DFT results

Crystal, System, Theory, Remark, Result
clean Si(001)-(2×1) surface, "reaction SiCl4(g) → SiCl3* + Cl* (dissociative adsorption; the two halves go to the two atoms of one dimer) at whichever two nearby dimer atoms give the lowest path (bare Si and bare Si), 2.36 nm² simulation cell", HSE06-D3(BJ)//r2SCAN+rVV10, not checked against measurements, "adsorption energy of the reactant before it reacts (negative values mean binding) -0.61 eV; overall reaction energy, from the separated reactants to the product -2.80 eV"
α-cristobalite SiO2(101) with 4.9 single silanols per nm², "reaction O-H* + Hf(OEt)4 → O-Hf(OEt)3* + EtOH (first ligand exchange), 1.63 nm² cell", RPBE//r2SCAN+rVV10, not checked against measurements, "adsorption energy of the reactant before it reacts (negative values mean binding) 0.57 eV; reaction energy ΔE, separated reactants → separated products -0.12 eV; reaction energy at the most stable site found, from separated reactants to separated products -0.04 eV; E(adsorbed products) − E(separated reactants), before desorption 0.05 eV; product desorption energy -0.17 eV"
"Si₀.₅Ge₀.₅(100)-(2×1) surface, each dimer atom capped by one H", "etch step (*Si)2(*SiH)GeH + HCl(g) → (*Si)(*SiH)GeHCl + *SiH (HCl breaking the Ge-Si back bond), one Ge at the site coordinated before the step to H at 1.54 Å and Si at 2.40, 2.41 and 2.44 Å, 1.22 nm² simulation cell", r2SCAN+rVV10, not checked against measurements; one random arrangement of the alloy, "ΔE_ads before reaction (negative if bound) -0.19 eV; ΔE (separated reactants → product, best site) 0.04 eV"